crystal; case; functional; remark; result
reaction Mo((CH3)3CN)(NH2)* → Mo((CH3)3CNH)(NH)* on Mo/N-terminated β-Mo2N(001); -; harmonic transition-state theory on optB88-vdW//rev-vdW-DF2; "the same calculation in rev-vdW-DF2 missed its lab check on barriers; the program warned about an electronic state; a much lower path may exist"; "log10 of the forward rate constant in s⁻¹ (200 °C) -13.6; log10 of the forward rate constant in s⁻¹ (300 °C) -8.9; log10 of the forward rate constant in s⁻¹ (400 °C) -5.6"
a-In-Ga-Zn-O (In:Ga:Zn = 1:3:2) containing an H_i defect; sample average; HSE06 (relaxed in HSE06) + transition-state theory with r2SCAN prefactors; "a learned potential made the glass; the activation energy is too high, to judge by measurements"; "log10 of the defect's diffusivity in cm²/s (at 100 °C, Fermi level at the conduction band minimum, with trapping at charge -1) -19.1; log10 of the defect's diffusivity in cm²/s (at 200 °C, Fermi level at the conduction band minimum, with trapping at charge -1) -15.3; log10 of the defect's diffusivity in cm²/s (at 300 °C, Fermi level at the conduction band minimum, with trapping at charge -1) -12.8; log10 of the defect's diffusivity in cm²/s (at 400 °C, Fermi level at the conduction band minimum, with trapping at charge -1) -11.1"